- bond cleavage in SiH<sub>4</sub>* to yield SiH<sub>3</sub>* and H* on Rh(111) with an acetylacetonate adlayer of 1.9 ligands nm⁻², 1.57 nm² cell, acac: acetylacetonate: harmonic transition-state theory on optB88-vdW//rev-vdW-DF2 (remark: the same calculation in rev-vdW-DF2 missed its lab check on clean surfaces' barriers; any barrier to entering the layer is left out; the saddle is mainly another motion than the bond's breaking) log10 of the reaction probability per collision from the gas (300 °C, if the layer doesn't block it) -0.2
- Al on Hf's site in a stack of monoclinic HfO2(010) between Mo(110) electrodes, 10.4 Å from the electrode's outer plane at interface 1, in the monoclinic HfO2, at a site bonded to 7 O, 9.4×10¹³ per cm²: HSE06 (remark: one site in one model; a hybrid's energy for a metal is a doubtful reference; not checked against measurements) formation energy at the electrode's Fermi level (against fcc Al and hcp Hf) 2.36 eV
- bare Si(100) p(2x2) slab with tilted dimers, one impact of a neutral 5 eV H atom, incidence along the surface normal, impact parameter 1.79 Å with respect to first-layer Si and 0.84 Å with respect to Si at 1.4 Å depth, surface temperature 0 K, depth counted downward from the top host atom: r2SCAN molecular dynamics (remark: the total energy wasn't well conserved; one trajectory, not a mean) kinetic energy of the slab (at 104.1 fs) 1.13 eV, kinetic energy of the slab (at 146.2 fs) 0.95 eV
- α-Al<sub>2</sub>O<sub>3</sub> in R-3c, Sn replacing Al, charge +1, atom: O with 3 Al at 1.85 to 2.02 Å and 1 Sn at 1.97 Å, 2.0 Å from the defect: HSE06 ΔSCF on r2SCAN geometries (remark: such values missed their lab check) core-level O 1s binding-energy shift (relative to the perfect crystal) 0.88 eV
- gaseous AlCl2(SMe), name: dichloro(methanethiolato)aluminium: ωB97X-D3(BJ) Al-Cl distance (center to ligand) 2.075 Å, Al-S distance 2.141 Å, Cl-Al-Cl angle 120 degrees, Cl-Al-S angle 120 degrees
- clean (100) surface of TiN, reaction [CHO2]* + MoO2Cl2 → Cl* + [CHO2]MoO2Cl* at a full inhibitor layer of HCOOH (bound by HCOOH → CHO2* + ½ H2; 5.6 per nm²), at a gas pressure of 10 Pa, in a 1.78 nm² simulation cell: transition-state theory on optB88-vdW//r2SCAN+rVV10 (remark: not checked against measurements; from a constrained structure, not a true saddle; in the adsorbed product the ligand only bridges to the surface; the constraint may raise the top; the product can fall back, so it assumes a further step that takes 1 s; with estimated vibrations) log10 of the net rate per site in s⁻¹, ignoring competing reactions (250 °C) -12.9, log10 of the net rate per site in s⁻¹, ignoring competing reactions (400 °C) -13.2, log10 of the net rate per site in s⁻¹, ignoring competing reactions (550 °C) -13.3
- a-InGaZnO (In:Ga:Zn = 1:3:2), O atom (bonded to 2 Ga and 1 Zn; 3.45 Å from the defect) at an O vacancy (charge +2; the missing O was bonded to 3 Ga; nearest metals Ga at 2.3 Å, Ga at 2.6 Å, Ga at 2.8 Å, Ga at 2.8 Å and Zn at 2.9 Å): r2SCAN (remark: not checked against measurements; a learned potential made the glass; without the cell's charged background, about 0.2 eV higher per unit of positive charge; with the core hole its sign may differ) initial-state O 1s binding-energy shift (relative to its element's mean in the defect-free film) 0.01 eV, initial-state O 1s binding-energy shift (relative to the same atom without the defect) -0.01 eV
- vacuum-separated HfO<sub>2</sub> (001) slab containing 12 cation planes and constructed from the non-centrosymmetric orthorhombic structure (space group Pca2_1), P ∥ c, 1×2 cell, 1 O²⁻ moved (P− face → P+ face) per 52 Å²: one-shot HSE06 on r2SCAN+rVV10 orbitals and geometries (remark: not checked against measurements) surface energy (mean of both faces) 1.90 J/m2, energy relative to the bulk monoclinic (P21/c) phase 330.1 meV per cation, energy of the crystal that it was cut from relative to the bulk monoclinic (P21/c) phase 71.9 meV per cation
- a-InGaZnO (In:Ga:Zn = 4:2:3), Zn atom (bonded to 3 O; to 4 O without the defect; 1.86 Å from the defect) at an O vacancy (charge 0; the missing O was bonded to 1 In, 1 Ga and 1 Zn; nearest metals In at 1.4 Å, Zn at 1.9 Å, Zn at 2.7 Å, Ga at 3.1 Å and In at 3.4 Å): HSE06 on r2SCAN geometries (remark: such values missed their lab check; a learned potential made the glass; the sign means little, as η is near 1) quadrupole coupling C_Q of ⁶⁷Zn 18.5 MHz
- InGaZnO<sub>4</sub> in P2/m, Sn–F defect pair (Sn<sub>Ga</sub>–F<sub>i</sub>), Ga and Zn ordered in rows, charge +1, spin 1/2, about Cs symmetry, nucleus: O with 1 Ga at 1.90 Å and 2 Zn at 1.99 Å, 2.22 Å from the atom with the most spin: HSE06 net p spin on the atom (in its PAW sphere) 0.377 electrons
- α-cristobalite SiO<sub>2</sub>(101) terminated by 4.9 non-geminal single silanol groups per nm², reaction O-Zr(NMe2)3* + NH3 → O-Zr(NH2)(NMe2)2* + HNMe2 (co-reactant's ligand exchange; following O-H* + Zr(NMe2)4 → O-Zr(NMe2)3* + HNMe2; the grafted Zr is bonded to one O and one OH of the surface), lateral cell area of 1.63 nm²: transition-state theory on ωB97M-V//r2SCAN+rVV10 with a CCSD(T) cluster correction (remark: r2SCAN+rVV10 missed its lab check on barriers; a barrierless path may exist; a lower path may exist) log10 of the rate constant of crossing the barrier in s⁻¹ (from the adsorbed state, 300 °C) 2.4, log10 of the rate constant of crossing the barrier in s⁻¹ (from the adsorbed state, 400 °C) 3.8
- gas-phase ion-pair formation e⁻ + Te(OMe)2 → Te(OMe)⁻ + OCH3⁺ (rearranged) + e⁻: CCSD(T)//ωB97X-D3(BJ) (remark: not checked against measurements) thermochemical threshold energy at 0 K 7.71 eV